Relaxed structures from a DFT study of Sc on Si's site at the C core of the basal 90° Shockley partial in SiC (P63mc)

They can include metastable forms and reference structures, such as a clean host or a free molecule. Learned potentials proposed many of the starting structures, and made any amorphous part.

The defect in the dipole's cell (C448ScSi447, charge +1, net moment 2 μB), relaxed in r2SCAN:
896
Lattice="19.5527 -20.1928 -1.5565 17.7566 20.1928 1.5522 0 0 12.3107" pbc="T T T"
C 8.9 -5.506 -0.068
C 17.574 -17.965 -0.01
Si 19.368 -17.339 -0.004
C 19.452 -15.448 -0.006
Si 15.939 -14.794 -0.009
Si 21.241 -14.82 -0.005
C 15.969 -12.907 -0.01
C 21.282 -12.918 -0.009
Si 14.206 -12.277 -0.011
Si 19.511 -12.286 -0.009
Si 24.849 -12.3 -0.014
C 14.206 -10.406 -0.014
C 19.521 -10.395 -0.01
C 24.863 -10.39 -0.011
Si 12.431 -9.796 -0.016
Si 17.743 -9.767 -0.011
Si 23.082 -9.752 -0.01
Si 28.433 -9.757 -0.012
C 12.416 -7.925 -0.023
C 17.723 -7.875 -0.012
C 23.076 -7.841 -0.009
C 28.443 -7.827 -0.007
Si 8.887 -7.357 -0.037
Si 14.177 -7.293 -0.016
Si 19.491 -7.242 -0.01
Si 24.858 -7.197 -0.007
Si 30.236 -7.207 -0.015
C 14.14 -5.42 -0.014
C 19.44 -5.351 -0.01
C 24.831 -5.284 -0.003
C 30.262 -5.287 -0.019
Si 10.665 -4.911 -0.028
Si 5.417 -4.808 -0.021
Si 15.881 -4.755 -0.011
Si 21.203 -4.707 -0.01
Si 32.083 -4.692 -0.01
Si 26.62 -4.622 0.03
C 10.697 -3.086 -0.029
C 5.504 -2.918 -0.016
C 15.785 -2.864 -0.006
C 21.09 -2.811 -0.013
C 32.163 -2.784 -0.014
Si 13.999 -2.27 -0.001
Si 3.8 -2.235 0.014
Si 19.268 -2.2 -0.008
Si 24.648 -2.122 0.011
Si 30.376 -2.115 -0.027
C 13.78 -0.381 0.006
C 19.059 -0.314 -0.006
C 36.006 -0.303 -0.001
C 26.567 -2.684 0.087
C 4.069 -0.339 0.076
Si 11.966 0.184 0.076
Si 5.943 0.262 0.12
Si 27.182 0.544 0.354
Sc 9.128 0.213 0.992
C 8.105 -3.006 1.355
Si 25.067 0.537 1.417
C 20.226 -17.978 1.538
Si 22.035 -17.357 1.544
C 22.115 -15.461 1.536
C 16.804 -15.433 1.53
Si 18.583 -14.807 1.531
Si 23.915 -14.841 1.532
C 13.325 -12.886 1.528
C 18.622 -12.912 1.53
C 23.951 -12.93 1.528
Si 16.857 -12.282 1.528
Si 22.176 -12.291 1.53
C 11.55 -10.415 1.525
C 16.861 -10.401 1.527
C 22.19 -10.39 1.529
C 27.538 -10.399 1.527
Si 9.773 -9.81 1.522
Si 15.086 -9.781 1.526
Si 20.408 -9.761 1.529
Si 25.759 -9.749 1.529
C 9.768 -7.947 1.509
C 15.067 -7.9 1.524
C 20.392 -7.861 1.529
C 25.762 -7.827 1.531
Si 11.535 -7.335 1.524
Si 16.827 -7.26 1.527
Si 22.167 -7.224 1.53
Si 27.549 -7.188 1.536
C 11.519 -5.478 1.527
C 6.269 -5.446 1.514
C 16.778 -5.375 1.529
C 22.121 -5.329 1.53
C 27.558 -5.266 1.547
Si 8.046 -4.871 1.454
Si 13.255 -4.803 1.525
Si 18.53 -4.728 1.529
Si 23.893 -4.677 1.533
Si 29.385 -4.66 1.534
C 2.896 -2.865 1.543
C 13.187 -2.925 1.534
C 18.418 -2.834 1.531
C 23.78 -2.78 1.534
C 29.453 -2.759 1.534
Si 6.399 -2.346 1.525
Si 11.416 -2.332 1.525
Si 16.613 -2.221 1.537
Si 21.94 -2.177 1.531
Si 33.117 -2.177 1.53
C 16.39 -0.336 1.55
C 21.699 -0.293 1.528
C 33.352 -0.282 1.507
Si 19.893 0.329 1.536
Si 35.161 0.338 1.53
Si 29.929 0.401 1.519
C 14.371 2.168 1.546
C 19.724 2.22 1.539
C 8.876 2.299 1.485
Si 10.696 2.767 1.537
Si 16.143 2.816 1.542
Si 21.464 2.868 1.539
Si 31.859 2.897 1.545
C 5.242 4.71 1.544
C 10.684 4.678 1.536
C 16.061 4.708 1.542
C 21.394 4.75 1.544
C 31.919 4.779 1.544
Si 7.048 5.333 1.525
Si 12.461 5.318 1.542
Si 17.831 5.353 1.542
Si 23.142 5.406 1.55
Si 28.425 5.46 1.547
C 7.072 7.249 1.533
C 12.443 7.231 1.542
C 17.795 7.249 1.543
C 23.117 7.283 1.546
C 28.425 7.32 1.542
Si 10.653 7.859 1.541
Si 16.008 7.867 1.543
Si 21.339 7.889 1.544
Si 26.65 7.916 1.547
C 10.658 9.778 1.544
C 16.006 9.763 1.545
C 21.329 9.766 1.543
C 26.644 9.774 1.537
Si 14.229 10.401 1.545
Si 19.558 10.397 1.544
Si 24.868 10.383 1.539
C 14.253 12.31 1.548
C 19.575 12.289 1.545
C 24.869 12.251 1.534
Si 16.042 12.929 1.548
Si 21.351 12.901 1.542
C 21.396 14.785 1.544
Si 27.659 -2.103 1.601
C 11.166 -0.507 1.559
C 1.348 -0.314 1.554
Si 3.158 0.309 1.574
Si 14.558 0.274 1.574
C 3.346 2.201 1.558
C 30.082 2.289 1.557
C 24.913 2.383 1.551
Si 5.171 2.81 1.559
Si 26.662 2.997 1.598
C 26.664 4.846 1.571
C 16.098 14.825 1.551
Si 17.895 15.45 1.551
C 18.006 17.348 1.559
Si 16.257 17.994 1.555
C 28.154 -0.242 1.718
C 6.794 -0.51 1.774
C 8.242 -0.58 2.656
Si 8.828 -2.347 2.929
Si 8.885 -7.342 3.043
C 8.883 -5.482 3.018
Si 10.627 -4.841 3.048
Si 24.684 -2.125 3.044
C 30.8 -0.251 3.018
C 24.411 -0.239 3.002
Si 22.549 0.363 3.048
Si 7.918 2.786 3.005
C 17.571 -17.965 3.069
Si 19.364 -17.339 3.074
C 19.449 -15.447 3.071
Si 15.949 -14.782 3.069
Si 21.238 -14.819 3.072
C 15.976 -12.9 3.068
C 21.28 -12.917 3.069
Si 14.209 -12.279 3.068
Si 19.51 -12.287 3.069
Si 24.85 -12.3 3.067
C 14.208 -10.409 3.066
C 19.52 -10.395 3.068
C 24.864 -10.39 3.068
Si 12.434 -9.8 3.063
Si 17.742 -9.768 3.067
Si 23.082 -9.752 3.068
Si 28.433 -9.756 3.068
C 12.422 -7.935 3.058
C 17.722 -7.876 3.066
C 23.076 -7.841 3.069
C 28.443 -7.827 3.076
Si 14.178 -7.291 3.062
Si 19.49 -7.242 3.068
Si 24.858 -7.199 3.07
Si 30.236 -7.207 3.077
C 14.141 -5.418 3.062
C 19.438 -5.353 3.069
C 24.833 -5.287 3.069
C 30.263 -5.287 3.085
Si 5.42 -4.809 3.064
Si 15.878 -4.751 3.067
Si 21.201 -4.709 3.069
Si 32.089 -4.699 3.076
Si 26.622 -4.625 3.075
C 10.587 -2.96 3.055
C 5.513 -2.926 3.069
C 15.777 -2.858 3.073
C 21.085 -2.815 3.069
C 32.18 -2.8 3.081
C 26.574 -2.688 3.075
Si 13.983 -2.255 3.076
Si 3.796 -2.24 3.081
Si 19.266 -2.201 3.071
Si 30.409 -2.12 3.072
C 13.694 -0.374 3.129
C 3.982 -0.341 3.113
C 19.05 -0.316 3.069
C 35.999 -0.302 3.078
Si 11.779 0.192 3.137
Si 0.504 0.324 3.096
Si 17.243 0.309 3.079
Si 32.56 0.367 3.057
C 11.638 2.107 3.08
C 6.055 2.153 3.085
C 17.066 2.202 3.077
C 22.354 2.248 3.079
C 32.706 2.255 3.079
C 27.525 2.375 3.145
Si 13.433 2.771 3.085
Si 18.819 2.843 3.076
Si 24.067 2.934 3.1
Si 34.485 2.873 3.08
Si 29.277 3.001 3.091
C 7.93 4.697 3.064
C 13.368 4.676 3.08
C 18.737 4.729 3.079
C 24.029 4.801 3.098
C 29.298 4.848 3.082
Si 9.748 5.294 3.073
Si 15.148 5.33 3.082
Si 20.495 5.375 3.081
Si 25.78 5.447 3.105
Si 31.069 5.436 3.082
C 9.755 7.222 3.08
C 15.119 7.236 3.083
C 20.461 7.263 3.082
C 25.769 7.31 3.089
Si 7.974 7.874 3.078
Si 13.331 7.861 3.083
Si 18.68 7.878 3.081
Si 23.992 7.905 3.084
Si 29.31 7.918 3.081
C 13.332 9.769 3.085
C 18.672 9.766 3.082
C 23.984 9.77 3.079
Si 11.553 10.42 3.084
Si 16.898 10.398 3.083
Si 22.212 10.393 3.08
C 11.57 12.346 3.087
C 16.921 12.298 3.085
C 22.222 12.275 3.08
Si 18.702 12.919 3.085
Si 23.997 12.873 3.073
Si 13.368 12.95 3.086
C 18.758 14.81 3.088
C 13.413 14.853 3.087
Si 20.545 15.431 3.086
Si 15.225 15.466 3.089
C 15.327 17.367 3.091
Si 18.916 17.981 3.097
Si 5.778 0.261 3.162
Si 27.863 0.569 3.43
Si 8.313 0.227 4.346
C 8.062 -3.021 4.506
Si 29.981 0.541 4.489
C 8.773 2.099 4.527
C 20.224 -17.977 4.613
Si 22.031 -17.355 4.619
C 22.113 -15.46 4.611
C 16.802 -15.435 4.608
Si 18.582 -14.808 4.611
Si 23.912 -14.841 4.607
C 13.322 -12.892 4.607
C 18.621 -12.913 4.608
C 23.949 -12.931 4.605
Si 16.857 -12.282 4.608
Si 22.175 -12.291 4.607
C 11.55 -10.415 4.602
C 16.861 -10.4 4.606
C 22.19 -10.391 4.607
C 27.539 -10.401 4.606
Si 9.774 -9.81 4.596
Si 15.086 -9.779 4.604
Si 20.409 -9.76 4.607
Si 25.76 -9.749 4.607
C 9.768 -7.949 4.581
C 15.066 -7.897 4.602
C 20.394 -7.859 4.606
C 25.761 -7.825 4.609
Si 11.533 -7.33 4.587
Si 16.827 -7.259 4.604
Si 22.17 -7.222 4.607
Si 27.545 -7.179 4.615
C 6.26 -5.463 4.596
C 11.515 -5.469 4.579
C 16.777 -5.375 4.606
C 22.128 -5.323 4.608
C 27.535 -5.242 4.625
Si 8.025 -4.872 4.56
Si 13.254 -4.805 4.598
Si 18.529 -4.728 4.607
Si 23.904 -4.67 4.607
Si 29.34 -4.61 4.61
C 2.895 -2.861 4.62
C 13.188 -2.925 4.607
C 18.417 -2.835 4.609
C 23.814 -2.765 4.599
C 29.337 -2.632 4.607
Si 11.42 -2.373 4.617
Si 6.387 -2.289 4.615
Si 16.615 -2.219 4.611
Si 21.953 -2.175 4.601
Si 33.129 -2.177 4.611
C 1.356 -0.315 4.643
C 16.407 -0.334 4.617
C 21.703 -0.293 4.581
C 33.355 -0.283 4.608
Si 14.59 0.282 4.625
Si 19.892 0.329 4.599
Si 35.16 0.339 4.619
Si 25.115 0.394 4.594
C 3.358 2.194 4.644
C 14.39 2.176 4.617
C 19.719 2.22 4.614
C 24.957 2.286 4.63
C 30.135 2.386 4.622
Si 10.668 2.68 4.599
Si 5.191 2.796 4.642
Si 16.154 2.822 4.616
Si 21.459 2.868 4.615
Si 31.892 2.938 4.62
C 10.647 4.621 4.614
C 5.247 4.702 4.629
C 16.068 4.712 4.618
C 21.391 4.751 4.62
C 26.661 4.833 4.647
C 31.937 4.806 4.62
Si 7.051 5.326 4.609
Si 12.445 5.294 4.617
Si 17.835 5.356 4.619
Si 23.137 5.418 4.626
Si 28.424 5.449 4.63
C 7.072 7.246 4.619
C 12.433 7.216 4.619
C 17.797 7.251 4.62
C 23.114 7.29 4.623
C 28.425 7.314 4.622
Si 10.651 7.859 4.619
Si 16.011 7.869 4.62
Si 21.337 7.892 4.621
Si 26.65 7.915 4.625
C 10.657 9.778 4.622
C 16.007 9.765 4.622
C 21.328 9.768 4.619
C 26.643 9.772 4.614
Si 14.23 10.404 4.622
Si 19.557 10.398 4.621
Si 24.869 10.385 4.616
C 14.253 12.313 4.625
C 19.574 12.289 4.623
C 24.869 12.255 4.611
Si 16.043 12.93 4.624
Si 21.35 12.902 4.62
C 16.098 14.826 4.627
C 21.397 14.785 4.621
Si 17.895 15.452 4.627
C 18.006 17.351 4.633
Si 16.255 17.994 4.632
Si 27.386 -2.074 4.668
C 6.56 -0.387 4.727
Si 3.176 0.303 4.671
Si 26.665 2.978 4.671
C 11.016 -0.543 4.817
C 26.895 -0.234 4.781
C 9.483 -0.556 5.521
Si 8.978 -2.392 5.971
C 17.574 -17.965 6.146
C 19.45 -15.448 6.149
Si 15.939 -14.795 6.146
C 15.969 -12.907 6.145
C 21.28 -12.918 6.147
Si 14.206 -12.277 6.144
Si 19.511 -12.286 6.146
Si 24.85 -12.304 6.142
C 14.206 -10.407 6.142
C 19.521 -10.395 6.145
C 24.865 -10.393 6.145
Si 12.431 -9.795 6.139
Si 17.743 -9.767 6.144
Si 23.083 -9.753 6.146
Si 28.434 -9.756 6.143
C 12.416 -7.924 6.133
C 17.724 -7.875 6.143
C 23.077 -7.842 6.147
C 28.444 -7.827 6.148
Si 8.886 -7.358 6.119
Si 14.175 -7.288 6.14
Si 19.492 -7.242 6.145
Si 24.858 -7.198 6.148
Si 30.236 -7.206 6.141
C 8.895 -5.512 6.092
C 14.137 -5.412 6.141
C 19.441 -5.351 6.145
C 30.262 -5.287 6.136
Si 10.65 -4.894 6.13
Si 5.41 -4.812 6.132
Si 15.88 -4.752 6.144
Si 21.203 -4.707 6.145
Si 32.084 -4.692 6.145
C 10.658 -3.064 6.139
C 5.487 -2.928 6.134
C 15.781 -2.861 6.15
C 21.091 -2.811 6.142
C 32.163 -2.784 6.141
Si 13.995 -2.259 6.148
Si 19.27 -2.199 6.145
Si 30.377 -2.115 6.128
C 19.062 -0.313 6.147
C 24.252 -0.26 6.105
C 30.642 -0.22 6.082
Si 22.492 0.357 6.13
Si 32.502 0.373 6.128
C 11.683 2.118 6.139
Si 7.942 2.737 6.108
Si 13.46 2.791 6.148
C 7.949 4.659 6.141
Si 9.754 5.286 6.149
Si 19.367 -17.34 6.151
Si 21.239 -14.82 6.15
C 24.831 -5.284 6.152
Si 26.62 -4.622 6.185
C 26.567 -2.684 6.242
Si 3.788 -2.235 6.168
Si 24.648 -2.122 6.166
C 13.787 -0.371 6.17
C 4.031 -0.341 6.237
C 36.005 -0.304 6.154
Si 11.99 0.222 6.2
Si 0.497 0.324 6.172
Si 17.244 0.31 6.156
C 6.084 2.152 6.199
C 17.066 2.203 6.157
C 22.346 2.247 6.151
C 32.695 2.256 6.157
C 27.513 2.355 6.222
Si 18.821 2.842 6.156
Si 24.063 2.937 6.152
Si 34.481 2.869 6.161
Si 29.268 2.953 6.176
C 13.377 4.686 6.155
C 18.738 4.729 6.158
C 24.027 4.802 6.158
C 29.292 4.819 6.168
Si 15.155 5.337 6.156
Si 20.496 5.374 6.159
Si 25.779 5.445 6.178
Si 31.063 5.426 6.161
C 9.755 7.216 6.156
C 15.121 7.239 6.158
C 20.462 7.262 6.16
C 25.768 7.309 6.166
Si 7.975 7.873 6.156
Si 13.332 7.859 6.157
Si 18.68 7.878 6.159
Si 23.992 7.905 6.162
Si 29.31 7.919 6.159
C 13.333 9.766 6.16
C 18.672 9.766 6.16
C 23.983 9.77 6.156
Si 11.556 10.415 6.162
Si 16.898 10.399 6.161
Si 22.211 10.391 6.158
C 11.576 12.334 6.165
C 16.92 12.299 6.163
C 22.219 12.27 6.158
Si 13.371 12.947 6.166
Si 18.702 12.92 6.162
Si 23.993 12.866 6.152
C 13.419 14.849 6.169
C 18.757 14.811 6.165
Si 20.544 15.433 6.163
Si 15.228 15.465 6.167
C 15.335 17.365 6.171
Si 18.916 17.982 6.175
Si 5.894 0.256 6.294
Si 27.182 0.544 6.51
Si 9.416 0.209 7.331
C 8.072 -3.03 7.516
Si 8.033 -4.88 7.608
Si 25.067 0.537 7.572
C 8.967 2.102 7.583
C 20.225 -17.978 7.694
Si 22.033 -17.357 7.699
C 22.113 -15.462 7.691
C 16.803 -15.433 7.685
Si 18.582 -14.807 7.686
Si 23.912 -14.843 7.685
C 13.325 -12.886 7.683
C 18.622 -12.912 7.685
C 23.949 -12.932 7.682
Si 16.856 -12.282 7.683
Si 22.175 -12.291 7.685
C 11.55 -10.416 7.679
C 16.861 -10.401 7.682
C 22.19 -10.391 7.685
C 27.54 -10.401 7.681
Si 9.774 -9.812 7.677
Si 15.086 -9.78 7.68
Si 20.408 -9.761 7.684
Si 25.76 -9.75 7.683
C 9.769 -7.95 7.664
C 15.068 -7.9 7.676
C 20.393 -7.861 7.684
C 25.763 -7.828 7.686
Si 11.535 -7.333 7.676
Si 16.828 -7.26 7.681
Si 22.168 -7.225 7.685
Si 27.55 -7.188 7.691
C 6.259 -5.457 7.669
C 11.517 -5.474 7.676
C 16.779 -5.375 7.681
C 22.121 -5.329 7.686
C 27.558 -5.266 7.702
Si 13.249 -4.795 7.677
Si 18.532 -4.728 7.683
Si 23.893 -4.677 7.688
Si 29.385 -4.66 7.689
C 2.889 -2.87 7.7
C 13.177 -2.904 7.687
C 18.421 -2.834 7.684
C 23.78 -2.78 7.689
C 29.453 -2.759 7.689
Si 6.369 -2.363 7.674
Si 11.405 -2.321 7.667
Si 16.62 -2.219 7.687
Si 21.941 -2.177 7.686
Si 33.117 -2.177 7.685
C 11.161 -0.43 7.727
C 1.337 -0.315 7.715
C 16.404 -0.334 7.702
C 21.699 -0.293 7.683
C 33.352 -0.282 7.663
Si 3.141 0.307 7.732
Si 14.585 0.282 7.719
Si 19.894 0.329 7.691
Si 35.161 0.338 7.686
Si 29.929 0.401 7.674
C 3.345 2.198 7.717
C 14.382 2.175 7.7
C 19.723 2.22 7.695
C 30.082 2.288 7.712
C 24.913 2.383 7.706
Si 5.174 2.806 7.711
Si 10.753 2.759 7.671
Si 16.151 2.821 7.697
Si 21.464 2.868 7.694
Si 31.859 2.897 7.7
C 5.242 4.705 7.702
C 10.685 4.662 7.69
C 16.065 4.712 7.697
C 21.394 4.75 7.699
C 26.663 4.846 7.727
C 31.919 4.778 7.699
Si 7.052 5.314 7.676
Si 12.467 5.316 7.695
Si 17.834 5.355 7.697
Si 23.142 5.406 7.705
Si 28.425 5.459 7.703
C 7.074 7.236 7.691
C 12.442 7.227 7.697
C 17.796 7.251 7.698
C 23.117 7.283 7.701
C 28.425 7.319 7.697
Si 10.653 7.855 7.696
Si 16.01 7.869 7.698
Si 21.339 7.889 7.699
Si 26.65 7.916 7.702
C 10.658 9.775 7.7
C 16.007 9.765 7.7
C 21.329 9.765 7.697
C 26.644 9.774 7.692
Si 14.229 10.401 7.701
Si 19.557 10.396 7.699
Si 24.867 10.383 7.694
C 24.868 12.249 7.689
C 14.253 12.31 7.704
C 19.573 12.287 7.7
Si 16.042 12.929 7.703
Si 21.348 12.899 7.697
C 16.098 14.825 7.706
C 21.39 14.781 7.699
Si 17.895 15.45 7.706
C 18.006 17.348 7.712
Si 16.257 17.993 7.71
Si 27.659 -2.103 7.757
Si 26.662 2.997 7.753
C 6.718 -0.522 7.898
C 28.154 -0.242 7.873
C 8.231 -0.52 8.548
Si 8.816 -2.351 9.051
Si 7.937 2.722 9.146
C 17.57 -17.964 9.225
Si 19.363 -17.338 9.23
C 19.448 -15.447 9.227
Si 15.949 -14.782 9.225
Si 21.237 -14.818 9.227
C 15.976 -12.9 9.224
C 21.28 -12.917 9.224
Si 14.209 -12.279 9.223
Si 19.51 -12.286 9.224
Si 24.85 -12.301 9.217
C 14.208 -10.409 9.22
C 19.52 -10.395 9.223
C 24.864 -10.391 9.222
Si 12.434 -9.801 9.217
Si 17.742 -9.768 9.222
Si 23.083 -9.752 9.223
Si 28.433 -9.757 9.223
C 12.424 -7.935 9.209
C 17.722 -7.876 9.221
C 23.077 -7.841 9.224
C 28.443 -7.827 9.231
Si 8.886 -7.348 9.196
Si 14.179 -7.293 9.213
Si 19.491 -7.242 9.223
Si 24.859 -7.199 9.225
Si 30.236 -7.207 9.232
C 8.884 -5.489 9.168
C 14.144 -5.418 9.209
C 19.439 -5.353 9.223
C 24.833 -5.287 9.225
C 30.263 -5.288 9.24
Si 5.412 -4.819 9.218
Si 10.625 -4.845 9.192
Si 15.883 -4.752 9.219
Si 21.202 -4.709 9.224
Si 32.089 -4.699 9.231
Si 26.622 -4.625 9.23
C 10.584 -2.953 9.194
C 5.499 -2.939 9.229
C 15.786 -2.859 9.223
C 21.086 -2.815 9.224
C 32.18 -2.8 9.236
C 26.574 -2.688 9.231
Si 14 -2.256 9.223
Si 3.786 -2.248 9.239
Si 19.267 -2.201 9.226
Si 24.683 -2.125 9.199
Si 30.409 -2.121 9.227
C 19.054 -0.316 9.225
C 30.8 -0.251 9.173
C 35.997 -0.302 9.236
C 24.411 -0.239 9.157
Si 17.249 0.31 9.235
Si 22.548 0.363 9.204
Si 32.56 0.366 9.213
C 6.064 2.132 9.235
C 11.665 2.112 9.239
C 17.067 2.202 9.235
C 22.353 2.248 9.235
C 32.705 2.255 9.234
Si 13.453 2.781 9.242
Si 18.82 2.843 9.233
Si 34.484 2.873 9.235
Si 29.277 3 9.246
C 7.95 4.644 9.196
C 13.374 4.68 9.236
C 18.738 4.73 9.235
C 29.298 4.848 9.238
Si 9.757 5.28 9.226
Si 15.153 5.334 9.237
Si 20.496 5.375 9.237
Si 31.069 5.436 9.238
C 9.755 7.211 9.235
C 15.12 7.238 9.237
C 20.461 7.262 9.237
C 25.768 7.31 9.244
Si 7.976 7.872 9.229
Si 13.331 7.859 9.239
Si 18.68 7.878 9.237
Si 23.992 7.905 9.24
Si 29.31 7.917 9.236
C 13.332 9.768 9.24
C 18.672 9.765 9.238
C 23.983 9.769 9.234
Si 11.554 10.42 9.239
Si 16.898 10.398 9.239
Si 22.211 10.391 9.236
C 11.57 12.345 9.242
C 16.92 12.297 9.241
C 22.218 12.271 9.235
Si 13.368 12.95 9.241
Si 18.701 12.918 9.24
Si 23.992 12.868 9.227
C 18.755 14.809 9.244
C 13.413 14.853 9.243
Si 20.541 15.428 9.241
Si 15.225 15.466 9.244
C 15.328 17.367 9.247
C 13.73 -0.372 9.27
C 3.969 -0.348 9.275
Si 5.758 0.24 9.302
Si 11.876 0.211 9.291
Si 0.501 0.323 9.256
C 27.525 2.375 9.3
Si 24.067 2.933 9.256
C 24.029 4.801 9.254
Si 25.78 5.447 9.26
Si 18.911 17.98 9.254
Si 27.863 0.569 9.585
Si 8.337 0.211 10.318
C 8.059 -3.022 10.634
Si 29.981 0.541 10.644
C 9.769 -7.95 10.736
Si 11.535 -7.334 10.738
C 11.52 -5.472 10.725
Si 8.027 -4.886 10.702
Si 13.266 -4.819 10.75
C 21.702 -0.293 10.737
Si 25.115 0.394 10.749
C 8.792 2.066 10.703
Si 7.052 5.32 10.745
C 20.225 -17.976 10.767
Si 22.032 -17.353 10.773
C 22.114 -15.459 10.764
C 16.802 -15.435 10.764
Si 18.582 -14.808 10.766
Si 23.915 -14.841 10.759
C 13.322 -12.892 10.762
C 18.622 -12.913 10.764
C 23.951 -12.93 10.757
Si 16.857 -12.282 10.763
Si 22.176 -12.291 10.762
C 11.55 -10.415 10.756
C 16.861 -10.4 10.762
C 22.19 -10.39 10.762
C 27.538 -10.401 10.758
Si 9.774 -9.812 10.752
Si 15.086 -9.779 10.758
Si 20.409 -9.76 10.762
Si 25.759 -9.749 10.761
C 15.066 -7.898 10.755
C 20.394 -7.859 10.762
C 25.761 -7.825 10.765
Si 16.827 -7.26 10.759
Si 22.17 -7.222 10.763
Si 27.545 -7.179 10.77
C 6.261 -5.464 10.751
C 16.778 -5.375 10.76
C 22.128 -5.323 10.763
C 27.535 -5.242 10.78
Si 18.53 -4.728 10.762
Si 23.904 -4.67 10.762
Si 29.34 -4.61 10.766
C 2.896 -2.862 10.781
C 13.22 -2.943 10.752
C 18.418 -2.835 10.764
C 23.814 -2.765 10.754
C 29.337 -2.632 10.762
Si 11.464 -2.417 10.752
Si 6.384 -2.304 10.763
Si 16.618 -2.221 10.766
Si 21.952 -2.175 10.757
Si 33.128 -2.177 10.767
Si 27.386 -2.074 10.824
C 6.626 -0.406 10.846
C 1.359 -0.315 10.803
C 16.411 -0.335 10.772
C 33.354 -0.283 10.764
Si 3.179 0.304 10.829
Si 14.598 0.28 10.784
Si 19.892 0.329 10.757
Si 35.158 0.339 10.776
C 3.36 2.194 10.796
C 14.387 2.174 10.779
C 19.719 2.22 10.77
C 24.957 2.286 10.785
C 30.135 2.386 10.777
Si 10.684 2.678 10.759
Si 5.192 2.792 10.79
Si 16.153 2.821 10.776
Si 21.458 2.868 10.771
Si 31.891 2.938 10.775
Si 26.665 2.978 10.827
C 10.649 4.615 10.771
C 5.248 4.697 10.776
C 16.067 4.711 10.775
C 21.391 4.751 10.776
C 26.661 4.833 10.802
C 31.937 4.806 10.776
Si 12.447 5.292 10.774
Si 17.835 5.355 10.775
Si 23.137 5.418 10.781
Si 28.424 5.449 10.786
C 7.073 7.241 10.76
C 12.433 7.214 10.775
C 17.797 7.25 10.776
C 23.114 7.29 10.779
C 28.425 7.313 10.778
Si 10.651 7.858 10.773
Si 16.01 7.868 10.776
Si 21.337 7.891 10.777
Si 26.65 7.914 10.78
C 10.658 9.777 10.776
C 16.006 9.764 10.778
C 21.327 9.767 10.775
C 26.644 9.772 10.77
Si 14.23 10.404 10.778
Si 19.556 10.397 10.777
Si 24.868 10.383 10.771
C 14.252 12.312 10.78
C 19.572 12.287 10.778
C 24.869 12.253 10.766
Si 16.042 12.93 10.78
Si 21.348 12.898 10.775
C 16.097 14.826 10.783
C 21.391 14.78 10.778
Si 17.894 15.451 10.784
C 18.005 17.35 10.792
Si 16.254 17.994 10.789
C 11.084 -0.576 10.876
C 26.895 -0.235 10.936
C 9.62 -0.729 11.22
Si 9.025 -2.452 12.085
C 30.641 -0.22 12.238
C 24.252 -0.26 12.26
Si 0.498 0.326 12.328
Si 17.24 0.308 12.316
Si 22.492 0.356 12.286
Si 32.502 0.373 12.284
C 11.648 2.091 12.308
C 6.084 2.157 12.348
C 17.064 2.201 12.315
C 22.346 2.247 12.307
C 32.695 2.256 12.313
Si 7.922 2.791 12.287
Si 13.441 2.777 12.313
Si 18.819 2.84 12.312
Si 24.063 2.937 12.307
Si 34.481 2.87 12.317
Si 29.268 2.953 12.332
C 7.938 4.695 12.275
C 13.369 4.677 12.313
C 18.737 4.728 12.314
C 24.027 4.802 12.314
C 29.292 4.819 12.324
Si 9.754 5.294 12.306
Si 15.15 5.331 12.312
Si 20.496 5.374 12.315
Si 25.78 5.445 12.334
Si 31.063 5.426 12.316
C 9.756 7.221 12.31
C 15.119 7.235 12.314
C 20.461 7.262 12.316
C 25.768 7.309 12.321
Si 7.974 7.872 12.306
Si 13.331 7.859 12.313
Si 18.68 7.878 12.316
Si 23.992 7.904 12.317
Si 29.31 7.918 12.314
C 13.333 9.766 12.314
C 18.672 9.765 12.316
C 23.984 9.77 12.312
Si 11.555 10.415 12.316
Si 16.898 10.398 12.317
Si 22.211 10.391 12.313
C 11.575 12.334 12.32
C 16.92 12.298 12.319
C 22.219 12.27 12.313
Si 13.371 12.947 12.321
Si 18.702 12.919 12.318
Si 23.993 12.863 12.307
C 13.419 14.849 12.324
C 18.757 14.811 12.321
Si 20.543 15.432 12.32
Si 15.227 15.465 12.323
C 15.334 17.365 12.327
Si 18.916 17.981 12.334
C 27.514 2.355 12.378
